Computed values

Formula & System & Functional & Remark & Result \\
\hline
SiGe oxide etching by HF$_{2}$⁻(aq) (cluster Si(OH)$_{3}$-OGe(OH)$_{3}$, Si-O bond broken) & 3 further explicit waters, etchant at 1 mol/L, associative path & LC-ωPBE-D3(BJ)/SMD//B3LYP-D4 & this method missed its lab check; the change with temperature is unreliable & log10 of the Eyring rate per bond in s⁻¹ (80 °C, 1 mol/L of etchant) 3.4 \\
aqueous cleavage of the Si-H bond of Si(BH3⁻)(SiH3)(OH)-H (a cluster model of silicon with boron) by OH⁻ & 3 further explicit waters, etchant at 1 mol/L, associative path & PBE0-D3(BJ)/SMD//B3LYP-D4 & this method missed its lab check; the change with temperature is unreliable; continuum solvation is poor at so high a charge & log10 of the Eyring rate per bond in s⁻¹ (80 °C, 1 mol/L of etchant) -0.2 \\
Si(OH)F$_{2}$-OSiH$_{3}$ + NH$_{4}$⁺/F⁻ (aqueous Si–O cleavage, SiO$_{2}$ cluster model) & 3 further explicit waters, etchant at 1 mol/L, its parts already together, associative path & r2SCAN-D4/SMD//B3LYP-D4 & this method missed its lab check; the change with temperature is unreliable & log10 of the Eyring rate per bond in s⁻¹ (80 °C, 1 mol/L of preassociated etchant) 5.8 \\
Si-N bond scission by aqueous H$_{3}$PO$_{4}$ in Si(NH$_{2}$)$_{2}$F-NHSiH$_{3}$ (a model cluster for Si3N4) & 1 further explicit water, etchant at 1 mol/L, associative path & LC-ωPBE-D3(BJ)/SMD//B3LYP-D4 & this method missed its lab check; the change with temperature is unreliable; probably overstates the barrier, as another protonated group would leave first; ωB97M-V's Si-N barriers are far below those from measured etch rates & log10 of the Eyring rate per bond in s⁻¹ (80 °C, 1 mol/L of etchant) 8.2; log10 of the Eyring rate per bond in s⁻¹ (160 °C, 1 mol/L of etchant) 8.8 \\
oxidation of the Si–H bond in Si(OH)$_{2}$F-H by H$_{2}$O$_{2}$ in aqueous solution & 3 further explicit waters, etchant at 1 mol/L, multistep oxidation & DLPNO-CCSD(T)/CBS//B3LYP-D4 plus ωB97M-V/SMD solvation & this method missed its lab check; the change with temperature is unreliable & log10 of the Eyring rate per bond in s⁻¹ (80 °C, 1 mol/L of etchant) -4.7 \\
Si-O bond-breaking reaction in wet etching of As-doped oxide (modeled as a SiF$_{3}$-OAs(OH)$_{2}$ cluster) by aqueous HF$_{2}$⁻ & 3 further explicit waters, etchant at 1 mol/L, associative path & ωB97M-V/C-PCM//B3LYP-D4 & this method missed its lab check; the change with temperature is unreliable & log10 of the Eyring rate per bond in s⁻¹ (80 °C, 1 mol/L of etchant) 7.3 \\
aqueous cleavage of the Si-O bond of Si(OH)3-OPO(OH)2 (a cluster model of phosphosilicate glass) by HF with H3O⁺ & 3 further explicit waters, etchant at 1 mol/L, its parts already together, associative path & ωB97M-V/C-PCM//B3LYP-D4 & this method missed its lab check; the change with temperature is unreliable & log10 of the Eyring rate per bond in s⁻¹ (80 °C, 1 mol/L of preassociated etchant) 5.2 \\
aqueous cleavage of the Si-O bond of Si(CH3)2-O in the ring Si(CH3)2O(SiH2O)2 (a cluster model of a low-k organosilicate) by F⁻ & 3 further explicit waters, etchant at 1 mol/L, associative path & LC-ωPBE-D3(BJ)/SMD//B3LYP-D4 & this method missed its lab check; the change with temperature is unreliable & log10 of the Eyring rate per bond in s⁻¹ (80 °C, 1 mol/L of etchant) 0.1 \\
GeH(GeH$_{3}$)$_{2}$-GeH$_{3}$ + F⁻ reaction in water (Ge-Ge cleavage, Ge cluster model) & 3 further explicit waters, etchant at 1 mol/L, direct path with no adduct & r2SCAN-D4/SMD//B3LYP-D4 & this method missed its lab check; the change with temperature is unreliable; ωB97M-V's barriers for Ge and SiGe are far above those from measured etch rates & log10 of the Eyring rate per bond in s⁻¹ (80 °C, 1 mol/L of etchant) -10.7 \\
the aqueous cleavage of the Al-O bond of Al(OH)2(H2O)-OAl(OH)2(H2O) (a cluster model of Al2O3) by water (helped by NH3) & 3 further explicit waters, etchant at 1 mol/L, hydrolysis & r2SCAN-D4/SMD//B3LYP-D4 & this method missed its lab check; the change with temperature is unreliable; the metal has fewer neighbors than in many solids, so may react far more easily than its film; the metal may hold too few waters; ωB97M-V's barriers on metals are below measured ones; forms with a further bridge, which can be much lower, were left out & log10 of the Eyring rate per bond in s⁻¹ (80 °C, 1 mol/L of etchant) 7.0 \\
Ga–P bond cleavage in Ga(OH)$_{2}$(H$_{2}$O)-PH$_{2}$ (a cluster model of GaP) by HF in aqueous solution & 3 further explicit waters, etchant at 1 mol/L, a path on which the metal first binds the new group & LC-ωPBE-D3(BJ)/SMD//B3LYP-D4 & this method missed its lab check; the change with temperature is unreliable; the metal has fewer neighbors than in many solids, so may react far more easily than its film; the metal may hold too few waters; ωB97M-V's barriers on metals are below measured ones & log10 of the Eyring rate per bond in s⁻¹ (80 °C, 1 mol/L of etchant) 3.4 \\
the aqueous cleavage of the Ge-O bond of Ge(OH)2F-OSiH3 (a cluster model of SiGe's oxide) by HCl & 3 further explicit waters, etchant at 1 mol/L, its parts already together, associative path & r2SCAN-D4/SMD//B3LYP-D4 & this method missed its lab check; the change with temperature is unreliable & log10 of the Eyring rate per bond in s⁻¹ (80 °C, 1 mol/L of preassociated etchant) 7.0 \\
the aqueous oxidation of the Si-Sn bond of Si(OH)3-SnH3 (a cluster model of SiGeSn) by peracetic acid & 3 further explicit waters, etchant at 1 mol/L, multistep oxidation & ωB97M-V/C-PCM//B3LYP-D4 & this method missed its lab check; the change with temperature is unreliable & log10 of the Eyring rate per bond in s⁻¹ (80 °C, 1 mol/L of etchant) 0.4 \\
Y–O bond cleavage in Y(OH)$_{2}$(H$_{2}$O)-OY(OH)$_{2}$(H$_{2}$O) (a cluster model of Y$_{2}$O$_{3}$) by HCl in aqueous solution & 3 further explicit waters, etchant at 1 mol/L, its parts already together, a path on which the metal first binds the new group & PBE0-D3(BJ)/SMD//B3LYP-D4 & this method missed its lab check; the change with temperature is unreliable; the metal has fewer neighbors than in many solids, so may react far more easily than its film; the metal may hold too few waters; ωB97M-V's barriers on metals are below measured ones; forms with a further bridge, which can be much lower, were left out & log10 of the Eyring rate per bond in s⁻¹ (80 °C, 1 mol/L of preassociated etchant) 5.6 \\
Si–Ge bond cleavage in Si(GeH$_{3}$)$_{2}$(OH)-GeH$_{3}$ (a cluster model of SiGe) by HF$_{2}$⁻ in aqueous solution & 3 further explicit waters, etchant at 1 mol/L, associative path & r2SCAN-D4/SMD//B3LYP-D4 & this method missed its lab check; the change with temperature is unreliable; ωB97M-V's barriers for Ge and SiGe are far above those from measured etch rates & log10 of the Eyring rate per bond in s⁻¹ (80 °C, 1 mol/L of etchant) 3.3 \\
aqueous cleavage of the As-O bond of As(OH)2-OAs(OH)2 (a cluster model of the native oxide of a III-V compound of As) by F⁻ & 3 further explicit waters, etchant at 1 mol/L, associative path & LC-ωPBE-D3(BJ)/SMD//B3LYP-D4 & this method missed its lab check; the change with temperature is unreliable & log10 of the Eyring rate per bond in s⁻¹ (80 °C, 1 mol/L of etchant) 1.2 \\